Q: What does DD-RSH-CAM give for Ag on Y's site in YAl3N4 in Cm (an ordered alloy)?
A: The nearest-neighbor Ag-N distance (charge state +2) is 2.05 Å, the displacement of Ag from the lattice site in charge state +2 is 0.71 Å, the nearest-neighbor Ag-N distance (charge state 0) is 2.12 Å, the displacement of Ag from the lattice site in charge state 0 is 0.13 Å, the nearest-neighbor Ag-N distance (charge state -1) is 2.13 Å and the displacement of Ag from the lattice site in charge state -1 is 0.12 Å.